First-principles data

## Ba₃Sr₃As₄P₂ (space group No. 189)
r2SCAN+rVV10 and r2SCAN results
elastic constant C11: 68.4 GPa
elastic constant C12: 29.9 GPa
elastic constant C13: 28.1 GPa
elastic constant C33: 72.7 GPa
elastic constant C44: 28.1 GPa

## TlI-type SnS
r2SCAN + spin-orbit coupling results
remark: The undoped crystal's own electrons and holes change the coefficient by 10 μV/K or more up to 10¹⁸ per cm³ at 600 K and up to 10¹⁹ at 900 K, and the second set's often at heavier doping and lower temperature too. Those values hang on the gap, and on giving electrons and holes the same relaxation time. r2SCAN usually makes a gap too narrow. HSE06 gives these bands a gap of 0.55 eV
thermoelectric power of the undoped crystal parallel to the a axis at room temperature: 453 μV K⁻¹
thermoelectric power of the undoped crystal parallel to the a axis at 600 K: 277 μV K⁻¹
thermoelectric power of the undoped crystal parallel to the a axis at 900 K: 210 μV K⁻¹
Seebeck tensor component Sbb at room temperature without doping: -561 μV K⁻¹
Seebeck tensor component Sbb at 600 K without doping: -379 μV K⁻¹
Seebeck tensor component Sbb at 900 K without doping: -317 μV K⁻¹

## ZnInAlTe₂Se₂ (space group No. 1), T/K = 300
r2SCAN+rVV10 results
median mean free path of heat carriers: 90 nm
median vg of heat-carrying phonons: 1.9 km/s
median τph (heat carriers): 43 ps

## WO(PO₄) (space group No. 19)
r2SCAN+U and HSE06 results
remark: signs depend on the cell's orientation
piezoelectric charge constant (d14): -2.1 pC/N
piezoelectric charge constant (d25): -5.2 pC/N
piezoelectric charge constant (d36): -3.3 pC/N

## Ti₂Ru₃As₂ (space group No. 160)
r2SCAN results
highest longitudinal-optic (LO) polar mode frequency: 332 cm⁻¹

## MgCd₂ZnTe₄ (space group No. 82)
r2SCAN+rVV10 and r2SCAN results
frequency of the most intense IR-active phonon: 249 cm⁻¹
IIR of the strongest band: 372 km/mol
sum of IR intensities: 1281 km/mol
highest longitudinal-optic (LO) polar mode frequency: 273 cm⁻¹

## double perovskite Ba₂DySbO₆
r2SCAN results
one-dimensional rms displacement of Ba atoms at 0 K: 0.037 Å
one-dimensional rms displacement of Dy atoms at 0 K: 0.028 Å
one-dimensional rms displacement of Sb atoms at 0 K: 0.027 Å
one-dimensional rms displacement of O atoms at 0 K: 0.063 Å

## Zr(SO₄)₂ (space group No. 62)
r2SCAN results
frequency of the most intense IR-active phonon: 996 cm⁻¹
IIR of the strongest band: 2020 km/mol
sum of IR intensities: 12711 km/mol
highest longitudinal-optic (LO) polar mode frequency: 1359 cm⁻¹